First-principles data

HSE06, as a correction to r2SCAN run on orthorhombic GeMgN2 (Pna21, No. 33), (010) surface finished: HSE06 ionization potential = 6.42 eV, electron affinity (EA) from the HSE06 hybrid functional = 2.31 eV